Simulation summary

| crystal | space group | system | functional | remark | result |
|---|---|---|---|---|---|
| reaction [CH3][N]1[SiH]2[N]([CH3])[C]12[CH3]* → [CH3][N]1[Si]2[N]([CH3])[C]12[CH3]* + H* on Ni/Si-terminated NiSi(010) (axes b < a < c) | - | - | r²SCAN+rVV10//rev-vdW-DF2 | not checked against measurements; a pose with a barely broken bond is lower | Δ_rE for separately adsorbed species 0.04 eV |
| YAl | Cmcm | randomly placed Al atoms on Y sites, 6.2 per 100 lattice sites, or 12% of the Y sites, atoms at rest, averaged over directions | PBEsol + Kubo-Greenwood | even the perfect host changes shape in PBEsol, so it may not keep this structure; the lattice partly rebuilt itself on relaxing; a cell changed shape, which a film might not allow | ρ_res 138 μΩ·cm; residual electrical resistivity normalized by defect concentration 22 μΩ cm per % of sites |
| amorphous In-Ga-O with In:Ga = 3:1 | - | O atom (bonded to 3 In and 1 Ga at 1.91 to 2.49 Å), pristine, quenched model 6 | LAK on r²SCAN geometries | such values missed their lab check; a learned potential made the glass | C_Q (e²qQ/h) of ¹⁷O -0.97 MHz |
| gaseous AlMe(iPr-amd) | - | name: (N,N'-diisopropylacetamidinato)(methyl)aluminium | ωB97M-V//ωB97X-D3(BJ) | not checked against measurements | EA_ad 0.48 eV |
| gaseous NiHBr | - | name: bromohydridonickel | G0W0@ωB97X-D3(BJ)//ωB97X-D3(BJ) | not checked against measurements | binding energy of the occupied level numbered 1 from the HOMO, degenerate sets counted once 10.4 eV; binding energy of the occupied level numbered 2 from the HOMO, degenerate sets counted once 10.6 eV; binding energy of the occupied level numbered 3 from the HOMO, degenerate sets counted once 10.6 eV; binding energy of the occupied level numbered 4 from the HOMO, degenerate sets counted once 11.1 eV; binding energy of the occupied level numbered 5 from the HOMO, degenerate sets counted once 11.3 eV; binding energy of the occupied level numbered 6 from the HOMO, degenerate sets counted once 12.2 eV |
| reaction Co(iPr-dad)2* → Co(iPr-dad)* + iPr-dad* on Co/Si-terminated CoSi(100) precovered with 20.5 Co per nm² | - | 1.56 nm² cell, iPr-dad: 1,4-diisopropyl-1,4-diazabutadiene | optB88-vdW//rev-vdW-DF2 | the same calculation in rev-vdW-DF2 missed its lab check on clean surfaces' barriers; the barrier may be far too high, as the path may not begin at the reactant's lowest pose; the surface itself rearranges; DFT didn't follow the whole path | barrier height from the adsorbed reactant to the transition state 2.76 eV; energy of the activated complex relative to the reactant in the gas phase -1.74 eV |
| α-cristobalite SiO2(101) with 4.9 single silanols per nm² | - | O atom (in C13H17O4Zr; bonded to C and O; accepting an H bond from O; one of 2 alike) of the adsorbed product of the step O-Zr(MeCp)2(OMe)* + O3 → O-Zr(MeCp)(OMe)(MeCpO3)* (earlier: Zr(MeCp)2Me(OMe) binds at O-H and loses Me as CH4), coverage 0.61 per nm² | r²SCAN ΔSCF on r²SCAN+rVV10 geometries | its lab check passed, but had no case like this; the product may have lower forms | initial-state O 1s chemical shift referenced to the substrate signal 2.24 eV |
| ScAl7N8 | Cm | Pd_i, ordered alloy | G0W0 from r²SCAN + r²SCAN relaxation energies | a lower state may be missing; not converged with the cell's size; less sure for a partly filled d or f shell; the host's gap may be too narrow; not checked against measurements | (+1/0) donor level above the valence band 1.87 eV |
| reaction Ni(tmeda)(C2H5)Cl* → Ni(tmeda)Cl* + C2H5* on Ni(111) | - | tmeda: tetramethylethylenediamine | harmonic transition-state theory on RPBE//rev-vdW-DF2 | the barrier may be too low, as DFT didn't follow the whole path | log10 of the forward rate constant in s⁻¹ at 200 °C 9.9; log10 of the forward rate constant in s⁻¹ at 300 °C 10.4; log10 of the forward rate constant in s⁻¹ at 400 °C 10.7; log10(k_rev/s⁻¹) at 300 °C, per site at unit coverages 1.0 |
| GaAs(100)-(2×2), ending in As-S pairs | - | recoil ejection of As from the surface, kick along the outward normal to the As atom, which has 2 As-Ga and 1 As-S bonds to the surface and is outermost, 1.28 nm² cell at 0 K, one trajectory after a recoil of 6.679 eV | r²SCAN molecular dynamics | - | outward normal displacement of As at t = 14.13 fs 0.57 Å; outward normal displacement of As at t = 26.57 fs 1.01 Å; outward normal displacement of As at t = 45.19 fs 1.54 Å; outward normal displacement of As at t = 69.89 fs 2.01 Å; outward normal displacement of As at t = 120.85 fs 2.51 Å; outward normal displacement of As at t = 205.79 fs 3.02 Å |
| a-In–Ga–Zn–O with cation ratio In:Ga:Zn = 1:2:1 | - | O atom (neighbours Ga at 1.81 Å (which has 4 O), Zn at 1.95 Å (4 O), In at 2.19 Å (6 O)), defect-free, melt-quenched sample 7, broadened by 1 eV, energy scale aligned to the experimental peak of ZnO | LAK with a full core hole on r²SCAN geometries | such values missed their lab check; a learned potential made the glass | O K-edge absorption onset at a cross section of 0.25 Mb 532.13 eV; intensity-weighted mean energy of the O K-edge absorption (528–548 eV) 538.33 eV; photon energy of the 1st of 4 absorption maxima at the oxygen K edge 533.8 eV; energy of the 2nd of 4 maxima in the oxygen K-edge X-ray absorption spectrum 537.6 eV; O K-edge XAS peak energy E_peak (3rd of 4) 542.7 eV; location of the 4th of 4 maxima in the O K-edge absorption cross-section 545.0 eV |
| interstitial H near the interface of amorphous Al2O3 on β-Ga2O3(-201) | - | 4.2 Å into the amorphous Al2O3 from interface 2, bonded to 1 O at charge +1, bonded to 2 Al at charge -1 | HISS | one site in one model; one charge is only metastable; the same calculation in HSE06 missed its lab check | charge transition level (CTL) +1/0 with the β-Ga2O3 VBM set to zero 7.22 eV |
| P_Si–H complex near the Si(001)/HfSiO4 interface | - | interface 1 (HfSiO4 on the upper Si(001) face), 3.2 Å into the Si | r²SCAN | one site in one model; not checked against measurements | energy of passivation with H2 molecules as the source or sink of atoms (E_F midway between the Si VBM and CBM, negative if exothermic) 0.47 eV |
| H/Si(100)-(2×1) at 1 ML coverage (one H on each dimerized Si) | - | band of the skeletal bend at CH bonded to two C (the lower in wavenumber of 2 such; one mode per cell) at the reacting site after the step Si-H* + CoCp2 → Si-C5H5* + CoH(C5H5), computational cell 1.2 nm² in area | GGA-PBEsol | the product may have lower forms | ω_harm 560 1/cm |
| lone Al adatom on biaxially stretched graphene (3% tensile strain) | - | - | transition-state theory on PBEsol with r²SCAN+rVV10's prefactor | the same calculation in r2SCAN+rVV10 missed its lab check on barriers; only a scale, as the barrier is under 3 kT | k_hop per path along the easiest direction (T = 400 °C) 1.7e+11 s⁻¹ |
| the gas-phase protolysis Co(EtCp)2 + HCOOH → Co(EtCp)(HCOO) + EtCpH | - | EtCpH: 1-ethylcyclopentadiene | PW6B95-D3(BJ)//ωB97X-D3(BJ) | the same calculation in ωB97M-V missed its lab check on activation energies; part of the path wasn't followed, so the barrier may be higher | activation enthalpy ΔH‡ at 298 K for the doublet pathway from isolated reactants 86.4 kJ/mol |
| WO3 | P21/c | N_O, 4e site, 2-fold W coordination, ⟨d⟩ = 1.97 Å | r²SCAN | - | d_NN(N–O) at q = +5 1.24 Å; N off-site displacement, q = +5 1.72 Å; d_NN(N–O) at q = +4 1.32 Å; N off-site displacement, q = +4 1.66 Å; d_NN(N–W) at q = -1 1.73 Å; N off-site displacement, q = -1 0.07 Å |
| clean NiAl(110) surface | - | ordered monolayer of the phosphonic acid C11H23O3P (R-PO(OH)2 → RPO3H* + ½ H2, R = undec-10-enyl), 3.46 molecules/nm², 2 per cell | BEEF-vdW on rev-vdW-DF2 geometries | not checked against measurements | per-molecule reaction energy ΔE_r (from the uncoated surface and gaseous reactant, ΔE_r < 0 favorable) -2.71 eV; φ (uncoated substrate) 4.91 eV |
| tetragonal PbTiO3 | - | Ag_Pb | DD-RSH-CAM | this charge state isn't settled | d_NN(Ag–O) at q = +1 1.94 Å; Ag off-site displacement, q = +1 1.29 Å; d_NN(Ag–O) at q = -1 2.57 Å; Ag off-site displacement, q = -1 0.04 Å |
| AlN(10-10), with one NH2 on each top Al and one H on each top N | - | Zr atom (in C9H17N2Zr; bonded to 2 N and 5 C, and to 2 N of the surface) of the adsorbed product of the step N-H* + ZrCp(NMe2)3 → N-Zr(C5H5)(NMe2)2* + HNMe2, coverage 1.08 per nm² | PBEsol ΔSCF on r²SCAN+rVV10 geometries | its lab check passed, but had no case like this; its calibration, in a metal, may not carry over; the product may have lower forms; less sure for a transition metal in a compound | Zr 3d5/2 BE (vs. E_vac of the adsorbate-free surface, one-point calibration to experiment) 184.06 eV |
| reaction Sc(acac)3* → Sc(acac)2* + acac* on Al/Sc-terminated Al3Sc(111) precovered with 4.9 CH3 per nm² | - | 2.03 nm² cell, acac: acetylacetonate | r²SCAN+rVV10//rev-vdW-DF2 | the same calculation in rev-vdW-DF2 missed its lab check on clean surfaces' barriers; DFT didn't follow the whole path | barrier height from the adsorbed reactant to the transition state 1.12 eV; energy of the activated complex relative to the reactant in the gas phase -0.50 eV |
| excess oxygen atom in a-TaC | - | highest transition state along the easiest infinite diffusion path in a single cell, Ta neighbor distances 1.95/1.96/1.99 Å, no ZPVE | PBEsol on rescaled r²SCAN geometries | not checked against measurements; a site's energy may be too low, if the glass itself settled; a most stable site has a host atom moved to another place, and a lower one may have been missed; for H in metallic glasses such barriers are mostly above the measured ones; a learned potential made the glass | activation barrier for diffusion 3.86 eV |
| TiSi2 | Cmcm | C49 structure, axes a < c < b, in tension along [100], other stresses relaxed | RPBE | not checked against measurements; in r2SCAN an instability sets in before the peak | engineering tensile strain at peak stress 17.5 % |
| fluorite CeO2 | - | V_O, net magnetization 1 μB (q = +1), 2 μB (q = 0) | HSE | from an extrapolated curve; such values missed their lab check | relaxation energy in charge state +1, from the equilibrium geometry of charge state 0 0.84 eV; Huang-Rhys parameter for charge state +1, from the relaxed geometry of charge state 0 14 |